First-principles data

isolated H⁰–Ir⁰ atom pair, pair energy minus the sum of the isolated-atom energies, lowest state found / scalar-relativistic PBE0 (remark: not checked against measurements; lacks spin-orbit coupling, which matters here) / pair interaction energy at an interatomic distance of 1 Å 4.936 eV / pair interaction energy at an interatomic distance of 1.1 Å 1.135 eV / pair interaction energy at an interatomic distance of 1.2 Å -1.122 eV / pair interaction energy at an interatomic distance of 1.3 Å -2.400 eV
N,N'-dimethyl-2,4-pentanediimine (enamine) adsorbed on α-cristobalite SiO2(101) with 4.9 single silanols per nm², coverage 0.61 × 10¹⁴ cm⁻², molecular state / r2SCAN+rVV10 (remark: this method missed its lab check; at best metastable, as a reacted form is lower in r2SCAN+rVV10) / ΔE_ads (negative means binding) -1.17 eV
regular In-O bonding site near the all-amorphous interface of Al2O3 on InGaZnO4, 3.3 Å into the amorphous InGaZnO4 from interface 2, total charge 0, reaction: In-O + H2 → In-H + H-O / DFT-HSE06 (remark: one path at one site in one model; may include a change elsewhere in the stack; the products have a lower arrangement; not checked against measurements) / energy of the reaction-path end point relative to the neutral site and H2 at infinite separation 1.02 eV
bare NiAl(110), surface Ni atom (bonded to 6 Al and 4 Ni, and to Cl of the adsorbate; 0.1 Å below the adsorbate-free surface's top heavy atom; one of 4 alike) beside reacted PCl3 (split into P (on Al and Ni) and 3 × Cl (on Al and Ni)), coverage 1.08 per nm² / r2SCAN ΔSCF on r2SCAN+rVV10 geometries (remark: its lab check passed, but had no case like this; other products may be lower) / binding energy of the Ni 2p3/2 photoemission line (zero at the Fermi level, calibrated using one measured line) 852.50 eV / binding energy offset of the nickel 2p3/2 photoemission peak from the substrate's own peak -0.37 eV / initial-state contribution to the Ni 2p3/2 core-level shift relative to the substrate peak -0.30 eV / final-state (screening) contribution to the Ni 2p3/2 binding energy shift from the substrate line -0.07 eV
amorphous Si3N4 (4.3 NH2 and 4.3 NH per nm²) with MoF6 chemisorbed at a surface N-H site as N-MoF5* after loss of HF, reaction MoF5* + H2 → MoHF4* + HF, lateral cell area: 1.16 nm² / rev-vdW-DF2//r2SCAN+rVV10 (remark: not checked against measurements; its edge-sharing tetrahedra may be unusually reactive; one patch of a glass that a learned potential made; the precursor's own reaction is doubtful; the slab has a lower form) / ΔE, separated reactants → adsorbed products 0.82 eV / E(separated products) − E(separated reactants) 1.47 eV / overall reaction energy, separated reactants to separated products (annealed surface) 0.99 eV / gaseous product desorption energy 0.65 eV
NH3 at the OH-terminated Si(111) surface, one OH per topmost Si, coverage 0.87 × 10¹⁴ cm⁻², molecular state / RPA@PBEsol//r2SCAN+rVV10 (remark: not checked against measurements; an idealized termination) / ΔE_ads (negative means binding) -0.58 eV
an O vacancy with 2 N in place of 2 O beside it near the interface of amorphous Al2O3 on amorphous InGaZn4O7, 0.1 Å into the amorphous Al2O3 from interface 1 / TASK (remark: one site in one model; the defect moves or rebonds away from this site; includes a wider rearrangement of the stack; the same calculation in HSE06 missed its lab check) / ε(+4/+3) − E_VBM, a-InGaZn4O7 0.61 eV / ε(+3/0) − E_VBM, a-InGaZn4O7 0.88 eV
metal-insulator-metal stack (amorphous Ta2O5, TiN(001) electrodes, O excess of 5.2 atoms/nm²), mean line of the regular N atoms inside the electrode in a stack / PBEsol ΔSCF on r2SCAN geometries (remark: one small model of the interface) / nitrogen 1s photoelectron binding energy E_b below the Fermi level, calibrated to one experimental reference line 397.47 eV
amorphous Al3O3N with one added Na atom, defect charge +1, E_F at mid-gap, mean over cells (lowest-energy site in each) / r2SCAN+rVV10 on r2SCAN geometries (remark: not checked against measurements; a learned potential made the glass; the glass settled further in some cells) / formation energy with μ_Na = E(bulk Na) -1.09 eV / solution energy relative to a free Na atom -2.22 eV
gas-phase dissociative electron attachment e⁻ + Ga(EtCp) → Ga + EtCp⁻ / B2GP-PLYP-D3(BJ)//ωB97X-D3(BJ) (remark: not checked against measurements) / thermochemical onset at 0 K 1.94 eV
Hf(OiPr)4 adsorbed on bare Mo(110), coverage 0.65 per nm², intact / rev-vdW-DF2 / shortest interfacial Hf-Mo bond, adsorbate Hf to substrate Mo 2.84 Å
4H-SiC (space group P63mc), Ga on Si's site next to a vacancy of C, on the hexagonal site of Si and the quasi-cubic site of C, net spin 0 μB at charge +1 and 1 μB at charge 0 / HISS (remark: such values missed their lab check) / relaxation energy in charge state +1, from the equilibrium geometry of charge state 0 0.56 eV / electron–phonon coupling strength (Huang–Rhys factor) in charge state +1, from the geometry of charge state 0 11 / ħω_eff, charge state q = +1, along the +1/0 configuration coordinate 44 meV / relaxation energy in charge state 0, from the equilibrium geometry of charge state +1 0.51 eV / electron–phonon coupling strength (Huang–Rhys factor) in charge state 0, from the geometry of charge state +1 11 / ħω_eff, charge state q = 0, along the +1/0 configuration coordinate 43 meV
fluorinated wz-ZnO(10-10), 11.9 F nm⁻², reaction Zn* + F* + Hhfac(g) → Zn(hfac)* + HF(g) at a top Zn atom (originally bonded to 4 F and 1 O), lateral cell area of 1.34 nm² / HSE06-D3(BJ)//r2SCAN+rVV10 (remark: not checked against measurements; the surface is metastable, as it has a lower form) / ΔE_rxn for the ligand-uptake step -0.12 eV
gaseous BMe3(OH2)⁻, doublet, in loosely held pieces, anion of: aquatrimethylboron / ωB97X-D3(BJ) (remark: the ion is at best metastable) / zero-point energy 3.514 eV
dissociation of adsorbed H2 into 2 adsorbed H atoms on Al/Co-terminated CoAl(110) / RPBE//rev-vdW-DF2 (remark: not checked against measurements) / reaction energy for separately adsorbed reactants and products -1.20 eV
gas-phase abstraction CuI + H → Cu + HI / ωB97X-D3(BJ) / 298 K reaction entropy at 1 bar 2.4 J/(mol K) / zero-point energy correction to the reaction enthalpy 12.7 kJ/mol